- BiPt$_{3}$Ba$_{6}$ (P2$_{1}$/m, monoclinic): DFT (r2SCAN) (ρλ)_max (worst transport axis) 98.1 ×10⁻¹⁶ Ω m²
- TiGa$_{2}$F$_{8}$ (C2/m, monoclinic): r2SCAN+U energy separation ΔE to the next valence band 2.73 eV
- Sm$_{3}$Si$_{2}$O$_{8}$Cl (Pnma, orthorhombic): DFT (r2SCAN) E$_{f}$ -3.48 eV atom⁻¹
- Cu8P (I4/mmm): DFT (r2SCAN) shear modulus μ 48.7 GPa, elastic modulus 132 GPa, ν 0.36, D$_{calc}$ 8.60 g/cm³, hydrostatic bulk modulus 158 GPa, A^U 1.4